At the r²SCANh level, ScAl3N4 [Amm2, no. 38] shows a magnetic moment of 0.00 Bohr magnetons per atom.
According to r²SCAN, Mg2Al7 [C2/m, no. 12] has a magnetic moment of 0.00 Bohr magnetons per atom.
At the r²SCANh level, CaIn2O4 [Fd-3m, no. 227] shows a magnetic moment of 0.00 Bohr magnetons per atom.
According to r²SCAN, CsY2CuS4 [Cmcm, no. 63] has a magnetic moment of 0.00 Bohr magnetons per atom.
According to vdW-DF3-opt2, As2TeSe2 [C2/m, no. 12] has a magnetic moment of 0.00 Bohr magnetons per atom.
According to r²SCAN, MgCdSi2Sb4 [I-4, no. 82] has a magnetic moment of 0.00 Bohr magnetons per atom.
According to HSEsol, Sc16Ge7BSe32 [P-43m, no. 215] has a magnetic moment of 0.00 Bohr magnetons per atom.
According to HSEsol, Y6WO12 [R-3] has a magnetic moment of 0.00 Bohr magnetons per atom.
According to r²SCAN+rVV10, Cd5Se4S [Imm2, no. 44] has a magnetic moment of 0.00 Bohr magnetons per atom.
At the r²SCAN level, MoMn3B4 [Pm, no. 6] shows a magnetic moment of 0.94 Bohr magnetons per atom.
At the r²SCAN+rVV10 level, BaS3 [P2_12_12, no. 18] shows a magnetic moment of 0.00 Bohr magnetons per atom.
According to r²SCAN, Mg2Ag6Al [P4_2/mnm, no. 136] has a magnetic moment of 0.00 Bohr magnetons per atom.
According to r²SCAN, Dy2HfO5 [P-1, no. 2] (remark: 4f moments left out) has a magnetic moment of 0.00 Bohr magnetons per atom.
At the r²SCAN+rVV10 level, La2I3Cl3 [Cm, no. 8] shows a magnetic moment of 0.00 Bohr magnetons per atom.
At the r²SCAN level, Ba2Si [Pnma, no. 62] shows a magnetic moment of 0.00 Bohr magnetons per atom.
At the r²SCAN+rVV10 level, Zr3GaO [Pnma] shows a magnetic moment of 0.00 Bohr magnetons per atom.
According to r²SCAN, TlCaI3 [Cmcm] has a magnetic moment of 0.00 Bohr magnetons per atom.
According to r²SCAN, α-V2O5 [Pmmn] has a magnetic moment of 0.00 Bohr magnetons per atom.
At the r²SCAN+U level, CaTi2O4-type Fe3O4 shows a magnetic moment of 0.00 Bohr magnetons per atom. Experimentally, Fe3O4 (magnetite) has a saturation moment per atom of 0.586 μB (extrapolated to 0 K).
At the r²SCAN+rVV10 level, SnS2 [I-42d, no. 122] shows a magnetic moment of 0.00 Bohr magnetons per atom.
At the r²SCAN level, Mg2Cd3In6 [P-1] shows a magnetic moment of 0.00 Bohr magnetons per atom.
According to r²SCAN, La6CoSn2 [Amm2, no. 38] has a magnetic moment of 0.00 Bohr magnetons per atom.
At the r²SCANh level, Y4TiN5 [I4] shows a magnetic moment of 0.00 Bohr magnetons per atom.
According to r²SCAN, CO2 [R-3c, no. 167] has a magnetic moment of 0.00 Bohr magnetons per atom.
At the r²SCAN level, Sc2SCl2 [R-3m, no. 166] shows a magnetic moment of 0.00 Bohr magnetons per atom.
According to r²SCAN, Ca47FeSn16O16 [Cm] (remark: the magnetic order is undecided) has a magnetic moment of 0.00 Bohr magnetons per atom.
At the r²SCAN level, SrCaO2 [R-3m, no. 166] shows a magnetic moment of 0.00 Bohr magnetons per atom.
According to r²SCAN+rVV10, AgAuTe2Se2 [P2/c, no. 13] has a magnetic moment of 0.00 Bohr magnetons per atom.
At the HSEsol level, defect chalcopyrite CdGa2Se4 [I-4] shows a magnetic moment of 0.00 Bohr magnetons per atom.
At the r²SCAN+U level, Sm2MnTiO6 [P2_1/c, no. 14] (remark: 4f moments left out) shows a magnetic moment of 0.00 Bohr magnetons per atom.
At the PBEsol level, LiPt7 [Fm-3m, no. 225] shows a magnetic moment of 0.00 Bohr magnetons per atom.
According to r²SCAN+rVV10, HfTi4N4 [I4/m] has a magnetic moment of 0.00 Bohr magnetons per atom.